DFT results

tetragonal (P42/nmc) HfO2 with Y on 12.5% of the cation sites and compensating vacancies on 3.12% of the O sites, clamped to the polar phase's (111) plane at 0% biaxial strain, in its own lowest orientation, one quasi-random Hf28Y4O62 cell by DFT-PBEsol (remark: the same calculation in r2SCAN+rVV10 missed its lab check; the tetragonal cell is distorted, and is tetragonal only on average) -> energy above the polar Pca2_1 film -6.0 meV per formula unit
amorphous Ga-Zn oxide (Ga:Zn = 2:1), Ga atom (bonded to 6 O; 3.63 Å from the defect) at an O vacancy (charge 0; the missing O was bonded to 2 Ga and 2 Zn; nearest metals Ga at 1.6 Å, Ga at 1.8 Å, Zn at 2.5 Å, Zn at 2.6 Å and Zn at 2.8 Å) by LAK on r²SCAN geometries (remark: such values missed their lab check; a learned potential made the glass) -> ⁷¹Ga NMR quadrupolar coupling parameter C_Q 14.9 MHz
wurtzite AlN with Sb on 8.33% of the cation sites, stress-free, one quasi-random Al44Sb4N48 cell, uniform polarization reversal through the layered hexagonal structure by DFT-PBEsol (remark: not checked against measurements; an electronic state is unsure) -> total energy change on polarization reversal with the dopant configuration frozen -0.7 meV per formula unit
TaN (space group No. 187), freestanding (0001) thin film (t = 1.3 nm), 9 atomic layers thick, Ta-terminated top and bottom, top side covered with 6.7 ordered Cl adatoms per nm², current in the [11-20] direction at 300 K by PBEsol + non-self-consistent spin-orbit coupling on rescaled r²SCAN geometries (remark: not checked against measurements; a slightly lower magnetic state may exist; the adsorbed atoms are so close that they probably repel and overlap) -> G_ball/W (ΔE_F = -0.2 eV) 6.02 G₀/nm, G_ball/W (ΔE_F = -0.1 eV) 5.36 G₀/nm, G_ball/W (ΔE_F = +0.1 eV) 3.34 G₀/nm, G_ball/W (ΔE_F = +0.2 eV) 3.03 G₀/nm
HCOO on Cp-precovered Ru(0001) (1.3 Cp/nm²), simulation cell of 1.59 nm² in the surface plane by rev-vdW-DF2 (remark: this method missed its lab check on clean surfaces; the clean surface's cell may differ in width) -> adsorption energy relative to that on the clean surface (positive = destabilized) -0.16 eV
amorphous gallium zinc oxide with an atomic Ga:Zn ratio of 1:2, O atom (neighbours Ga at 1.81 Å (which has 4 O), Zn at 1.93 Å (4 O), Ga at 2.21 Å (5 O); 2.85 Å from the defect) at interstitial H (charge -1; as H on metal; nearest metals Zn at 1.6 Å, Zn at 1.7 Å, Ga at 2.7 Å, Zn at 3.0 Å and Ga at 3.5 Å) by DFT (r2SCAN) (remark: such values missed their lab check; a learned potential made the glass; usually not the lowest form at this charge; includes a lasting rearrangement of the glass) -> oxygen-17 quadrupolar coupling C_Q -5.25 MHz, asymmetry η_Q of the quadrupole coupling tensor 0.78
AlN, silver incorporated on the aluminum sublattice, charge 0, spin 1, about C1 symmetry, nucleus: N with 3 Al at 1.88 Å and 1 Ag at 2.17 Å, 3.42 Å from the atom with the most spin by PBEsol on HSE06 geometries -> a_iso(¹⁴N) 7.75 MHz, nitrogen-14 anisotropic hyperfine parameter (A∥ − a)/2 8.17 MHz, ¹⁴N quadrupole coupling constant e²qQ/h 3.22 MHz, local spin population from Voronoi analysis 0.360 electrons
InP, magnesium incorporated on the indium sublattice complexed with sulfur incorporated on the phosphorus sublattice, charge 0, atom: P with 1 Mg at 2.50 Å and 3 In at 2.53 to 2.55 Å, 2.5 Å from the defect by HSE06 ΔSCF on r²SCAN geometries (remark: such values missed their lab check, which had only other elements; one k-point can split like atoms by about 0.3 eV) -> ΔBE(P 2p) vs. defect-free bulk -0.37 eV
amorphous InGaZnO_x (In/Ga/Zn molar ratio 3/2/1), O atom (neighbours In at 2.02 Å (which has 5 O), In at 2.06 Å (5 O), In at 2.10 Å (6 O)), pristine, quenched model 7, 1 eV broadening, energies calibrated against the measured ZnO peak by LAK with a full core hole on r²SCAN geometries (remark: not checked against measurements; a learned potential made the glass) -> σ_peak (O K-edge absorption, 1st of 3 peaks) 0.84 Mb, peak absorption cross section at the oxygen K edge (2nd peak out of 3) 0.91 Mb, oxygen K-edge X-ray absorption cross section at peak 3 of 3 0.39 Mb
amorphous indium zinc oxide with an atomic In:Zn ratio of 1:2, O atom (bonded to 1 In and 3 Zn at 1.95 to 2.21 Å), pristine, quenched model 5 by HSE06 on r²SCAN geometries (remark: such values missed their lab check; a learned potential made the glass) -> oxygen-17 quadrupolar coupling C_Q -1.87 MHz
substitutional N on the O site in amorphous Ga-Zn-O (Ga:Zn = 1:1), averaged across sites by hybrid DFT (HSE06) (remark: a learned potential made the glass; not checked against measurements, and a related check on crystals missed; a single hole may be bound too weakly) -> (+/0) CTL below the CBM 1.59 eV, (0/-) CTL below the CBM 1.24 eV, (+/0) CTL above the VBM 1.35 eV, (0/-) CTL above the VBM 1.70 eV
alpha-cristobalite SiO2 (101) surface carrying 4.9 × 10¹⁴ single silanols/cm², band of the antisymmetric Hf-N stretch of N bonded to two C and Hf (mixed with the rock of CH3 bonded to N; symmetric N-C stretch of CH3 bonded to N; one mode per cell) at the reacting site after the step Ge-O-H* + Hf(NMe2)4 → Ge-O-Hf(NMe2)3* + HNMe2 (earlier: GeCl4 binds at O-H and loses Cl as HCl, then H2O replaces the grafted group's Cl with OH, releasing HCl (three times)), lateral cell size 1.6 nm² by rev-vdW-DF2 (remark: the product may have lower forms) -> average length of the stretching bonds 2.036 Å
melt-quenched amorphous InGaZnO4 (quench rate 270 K/ps), O atom (bonded to 1 In and 3 Ga; 2.51 Å from the defect) at an O vacancy with one H 2.7 Å away (charge -1; as H on metal; the missing O was bonded to 1 In, 1 Ga and 1 Zn; the metals nearest to the vacant site are In at 1.3 Å, Ga at 1.6 Å, Zn at 2.7 Å, In at 3.1 Å and Ga at 3.4 Å) by DFT (r2SCAN) (remark: not checked against measurements; a learned potential made the glass; metals trap two of the electrons, and in HSE06 such forms are almost never as stable as charge +1; without the cell's charged background, about 0.2 eV higher per unit of positive charge; with the core hole its sign may differ) -> O 1s binding energy shift without final-state effects, relative to the O average in the defect-free film 0.65 eV, initial-state oxygen 1s core-electron binding energy minus that of the same atom without the defect -0.21 eV
amorphous In-Ga oxide (In:Ga = 1:2), O atom (bonded to 2 In and 1 Ga; 2.77 Å from the defect) at an O vacancy holding one H (charge -1; as H on metal; the missing O was bonded to 2 In and 1 Ga; nearest metals Ga at 1.6 Å, In at 2.4 Å, In at 2.5 Å, Ga at 3.2 Å and Ga at 3.4 Å) by DFT (r2SCAN) (remark: not checked against measurements; a learned potential made the glass; metals trap two of the electrons, and in HSE06 such forms are almost never as stable as charge +1; includes a lasting rearrangement of the glass; without the cell's charged background, about 0.2 eV higher per unit of positive charge; with the core hole its sign may differ) -> O 1s binding energy shift without final-state effects, relative to the O average in the defect-free film -0.08 eV, initial-state oxygen 1s core-electron binding energy minus that of the same atom without the defect 0.42 eV
hexagonal La2O3, carbon incorporated on the oxygen sublattice, charge 0, spin 1, on the O site with 6 La at a mean 2.73 Å, about C2h symmetry, nucleus: O with 4 La at 2.34 to 2.44 Å, 5.08 Å from the atom with the most spin, mean of 2 alike by hybrid DFT (HSE06) -> smallest-magnitude principal value of the ¹⁷O hyperfine tensor -0.75 MHz, intermediate-magnitude principal value of the ¹⁷O hyperfine tensor -0.79 MHz, ¹⁷O A-tensor eigenvalue of largest magnitude -2.36 MHz, core-polarisation term of the isotropic ¹⁷O HFCC 0.39 MHz
gas-phase abstraction reaction of H atoms with Si(CH3)4 to give Si(CH2)(CH3)3 and H2 by ωB97M-V//ωB97X-D3(BJ) (remark: this method missed its lab check on activation energies) -> enthalpy of the doublet transition state relative to the separated reactants at 298 K 36.7 kJ/mol
amorphous InGaZnO_x (In/Ga/Zn molar ratio 10/1/1), O atom (bonded to 1 In, 1 Ga and 1 Zn; 2.85 Å from the defect) at interstitial H (charge -1; as a hydroxyl; nearest metals Ga at 2.5 Å, In at 2.7 Å, In at 2.9 Å, In at 2.9 Å and In at 2.9 Å) by DFT (r2SCAN) (remark: not checked against measurements; a learned potential made the glass; metals trap two of the electrons, and in HSE06 such forms are almost never as stable as charge +1; without the cell's charged background, about 0.2 eV higher per unit of positive charge; with the core hole its sign may differ) -> O 1s binding energy shift without final-state effects, relative to the O average in the defect-free film -0.95 eV, initial-state oxygen 1s core-electron binding energy minus that of the same atom without the defect -0.30 eV
tetragonal MoSi2(110) ∥ TiN(001) coincidence interface with Cl on an Mo site, solute coverage 1 atom per 1.06 nm², 6:12 coincidence cell, 1.7° rotation, TiN strained 2.7% and -3.8% by DFT (r2SCAN) (remark: not checked against measurements; an idealized interface, with no sites tried inside the TiN; a lower, rearranged form on a fracture surface isn't counted) -> ΔE_seg (substitutional site in bulk MoSi2 → TiN fracture surface, < 0 if bound) -7.57 eV
gas-phase protolysis Pt(CH3)3Cp + N2H4 → Pt(NH2NH)(CH3)3 + CpH by ωB97M-V//ωB97X-D3(BJ) (remark: this method missed its lab check on activation energies; the saddle lies below the separated products) -> activation enthalpy at 298 K relative to the separated reactants on the singlet surface 93.1 kJ/mol
the aqueous oxidation of the Si-Ge bond of SiF3-Ge(SiH3)3 (a cluster model of SiGe) by HO2⁻, 3 further explicit waters, etchant at 1 mol/L, multistep oxidation by PBE0-D3(BJ)/SMD//B3LYP-D4 (remark: this method missed its lab check; the change with temperature is unreliable; ωB97M-V's barriers for Ge and SiGe are far above those from measured etch rates) -> log₁₀(k_TST/s⁻¹) per bond (80 °C, [etchant] = 1 M) 8.0
bixbyite In2O3 (space group Ia-3), Mo on In's site, charge +2, spin 1/2, on the In site with 6 O at a mean 2.19 Å, about C2 symmetry, nucleus: O with 1 Mo at 1.93 Å and 3 In at 2.29 to 2.36 Å, 1.93 Å from the atom with the most spin, mean of 2 alike by r²SCAN on HSE06 geometries (remark: in a test radical the isotropic part was over 25% off the all-electron value) -> a_iso(¹⁷O) -7.81 MHz, anisotropic ¹⁷O hyperfine coupling constant b (A∥ = a + 2b) -7.55 MHz
sapphire (Al2O3), interstitial copper, 1×10²⁰ defects per cm³ in the +2 charge state, 1 unpaired spin each, without phonon-carrier scattering, isotropic average by r²SCAN + T-matrix and Boltzmann transport (remark: this method missed its lab check on dopants that give free carriers; the defect's scattering is probably a little low; leaves out scattering by the defect's spin or reorientation) -> κ_L (300 K, boundary MFP 20 nm) 9.94 W/(m·K), κ_L (300 K, boundary MFP 100 nm) 14.4 W/(m·K), κ_L (300 K, boundary MFP 1000 nm) 19.4 W/(m·K)
amorphous Ga-Zn oxide (Ga:Zn = 5:1), Ga atom (with a share of the trapped electrons; neighbours O at 1.87, 1.97 and 2.02 Å; nearest metal Ga at 2.54 Å; 1.38 Å from the defect) at an O vacancy holding one H (charge -1; as H on metal; the missing O was bonded to 2 Ga and 1 Zn; nearest metals Ga at 1.4 Å, Ga at 1.8 Å, Zn at 2.8 Å, Ga at 3.2 Å and Ga at 3.3 Å) by LAK ΔSCF on r²SCAN geometries (remark: not checked against measurements; a learned potential made the glass; metals trap two of the electrons; without the cell's charged background, about 0.2 eV higher per unit of positive charge) -> gallium 2p core-level binding energy minus its mean value in the film without defects -0.20 eV
a-HfO2 on a-In3GaZn2O8, O atom (bonded to 3 Hf at 1.99 to 2.61 Å and 1 Ag at 2.35 Å; bonded to the added Ag; 1.2 Å into the amorphous HfO2 from the interface) at interstitial Ag (charge +1; 0.5 Å into the amorphous In3GaZn2O8 from the interface) in a stack by PBEsol ΔSCF on HSE06 geometries (remark: atoms' shifts narrowly missed their lab check; one small model of the interface; includes a wider rearrangement of the stack; atoms move off their sites) -> O 1s core-electron binding energy shift (ΔCEBE), zeroed at the interior average of the amorphous HfO2 film without the defect 0.13 eV, ΔE_init(O 1s) relative to the mean binding energy inside defect-free a-HfO2 0.40 eV, core-hole relaxation contribution to the O 1s chemical shift vs. the defect-free a-HfO2 interior average -0.27 eV